DFT results

When monoclinic ordered PbSe0.125Te0.875 [C2/m] (-0.8% [010] uniaxial strain) is calculated with PBE, the average electron effective mass is 0.14 m₀.